GePd₂Si (space group P2₁, no. 4), at the lattice parameters of Ni₂GeSi by PBE+rVV10L -> calculated band gap 0.00 eV
AlFe₂Mn (space group R3̄m, no. 166), (112̄0) in-plane biaxial strain of +1% by SevenNet-l3i5+D3(BJ) (machine-learned potential) -> volume 11.3 Å³ per atom
Ag2Cu3 (space group R-3m), +3.38% shear strain between [1-100] and [0001] by DFT (r2SCAN) -> density of states within about 0.2 eV of the Fermi level 0.272 states/eV per atom, energy relative to the unstrained cell 1.617 meV/atom, shear stress 1.014 GPa
NbO₆Rb₂Ta (space group Pm, no. 6), at the lattice parameters of K₂TaNbO₆ by DFT (PBEsol) -> electron effective mass 0.43 electron masses
NaBiS₂ (sodium bismuth sulfide) (space group R3̄m, no. 166) by PBE+D3(BJ) -> energy relative to the P4/mmm structure -94.95 meV/atom
CrSi2 (space group P6422), +1.2% uniaxial strain along [0001] by HSEsol -> calculated band gap 1.38 eV; vs observed: unstrained CrSi2 (P6222): band gap 0.3 eV (approximate value)
Cu3Au-type Ag₃Au by DFT (r2SCAN) -> density of states within about 0.2 eV of the Fermi level 0.288 states/eV per atom
rutile ZnF2 (space group P42/mnm), +3% uniaxial strain along [001], other dimensions held by DFT (PBE) -> calculated smallest direct gap 3.419 eV; vs observed: unstrained ZnF2 (P42/mnm): band gap 7.0 eV